Calculated properties

## the reaction Ru(cymene)(chd)* → Ru(cymene)* + chd* on Ru(0001) precovered with 5.7 CO per nm², 1.59 nm² cell, chd: 1,3-cyclohexadiene, cymene: p-cymene
harmonic transition-state theory on RPBE//rev-vdW-DF2 results
remark: the barrier may be too high, as the path starts above the reactants' lowest state; the path may rise further; only an estimate, as no saddle converged; may be too fast, as any rise to the separated fragments isn't counted; the reactant is unbound in this method, so this means little
decadic logarithm of the forward rate coefficient in s⁻¹ at 200 °C: -5.8
decadic logarithm of the forward rate coefficient in s⁻¹ at 300 °C: -2.4
decadic logarithm of the forward rate coefficient in s⁻¹ at 400 °C: 0.0